Simulation summary

Calculations on the etch step *TiF2 + HF(g) → *TiF2-F + H (on 1 F) (HF splitting its H-F bond; once the site has reacted with 2 HF) on bare anatase TiO2(001) surface (lateral cell area of 1.28 nm²) with r2SCAN+rVV10 (remark: not checked against measurements; an adsorbed atom ends beneath the surface; other bonds change too; the surface is metastable, as it has a lower form) yield a ΔE_rxn for the same dissociation from isolated reactants to the lowest-energy product located (not necessarily the bonding shown in the equation) of -0.70 eV.

With RPBE//r2SCAN+rVV10, we obtain for the etch step HBr(g) → Br (on 3 Ta) + H (on 3 Ta) (HBr breaking its H-Br bond) on clean Ta(110) (lateral cell area of 1.23 nm²) (remark: not checked against measurements) a ΔE_rxn for the same dissociation from isolated reactants to the lowest-energy product located (not necessarily the bonding shown in the equation) of -3.04 eV.

Calculations on the etch step SF6(g) → 3 F (each on 1 Hf) + SF3 (near the surface, with no covalent bond to it), where the SF3 is held as a cation (SF6 breaking its S-F bond) on unmodified (-111) face of monoclinic-phase HfO2 (lateral cell area of 1.31 nm²) with HSE06-D3(BJ)//r2SCAN+rVV10 (remark: not checked against measurements) yield a ΔE_rxn for the same dissociation from isolated reactants to the lowest-energy product located (not necessarily the bonding shown in the equation) of -2.08 eV.